First-principles data

Q: What does PBEsol give for trigonal AlTi2Hf2N3 (P-3m1, no. 164) (at a pressure of 16 GPa)?
A: The density of states within about 0.4 eV of the Fermi level is 0.262 states/eV per atom.